Computed values

compound & symmetry & case & theory & remark & energy of substitution [eV] \\
\hline
chalcopyrite copper gallium sulfide & I-42d, No. 122 & Be_Cu center, substituted fraction x = 1/8 & PET-OMat-S (machine-learned potential) & - & -0.21 \\
ordered Mg0.75Hg0.25S & Cmmm, No. 65 & As_S center (next to 2 Hg and 4 Mg), substituted fraction x = 1/16 & optPBE-vdW & doubtful: it includes the strain energy of another functional's geometry & 2.49 \\
ordered Mg0.5Cd0.5S0.5Se0.5 & Cm, No. 8 & Na_Mg center (next to 1 S and 3 Se), substituted fraction x = 1/8 & BEEF-vdW & doubtful: it includes the strain energy of another functional's geometry & 2.01 \\
Ba3O9PbTi2 & P-3m1, No. 164 & Cl_O center (next to 2 Ti), substituted fraction x = 1/18 & LDA & doubtful: it includes the strain energy of another functional's geometry & 2.76 \\
Sc4Ir2PdZn & R-3m & Ag substituting for Zn, 1 in 4 & BEEF-vdW & doubtful: it includes the strain energy of another functional's geometry & 0.32 \\
Pd5Pt3 & R-3m, No. 166 & Ni_Pd center (site 3 of 3), substituted fraction x = 1/20 & r²SCAN & doubtful: the cells may be in different spin or electronic states, so their differences needn't come from the stated change & -0.35 \\
stannite Ag2CdS4Sn & - & Bi_S center, substituted fraction x = 1/16 & r²SCAN+D3(BJ) & - & 2.07 \\
tantalum pentoxide & Cmmm, No. 65 & Se_O center (site 3 of 3), substituted fraction x = 1/30 & r²SCAN & - & 4.82 \\
NiSnY & P31m, No. 157 & In_Sn center, substituted fraction x = 1/9 & r²SCAN+rVV10+SOC & doubtful: it includes the strain energy of another functional's geometry & 0.44 \\
TiMo2 & I4/mmm & Zr substituting for Ti, 1 in 9 & GGA-PBEsol & - & 0.43 \\
gamma-GaSe & R3m & Mo substituting for Se (site 2 of 2), 1 in 14 & SevenNet-l3i5 (machine-learned potential) & doubtful: it includes the strain energy of another functional's geometry & 4.42 \\
CdHgSTe & I212121 & Ga substituting for Hg, 1 in 8 & GGA-PBEsol & - & -0.18 \\
Ca2MgPt4Al3 & P-4m2 & In substituting for Mg, 1 in 4 & r²SCAN & - & 0.40 \\
Al3BaPd2 & Cmcm, No. 63 & Ag_Pd center, substituted fraction x = 1/8 & GGA-PBEsol & - & 1.38 \\
ordered GeS0.25Se0.75 & Pm, No. 6 & P_S center (site 1 of 2), substituted fraction x = 1/4 & HSE & doubtful: it includes the strain energy of another functional's geometry & 1.55 \\
NTa2Zr & P4/nmm, No. 129 & B_N center, substituted fraction x = 1/8 & r²SCAN & - & 2.40 \\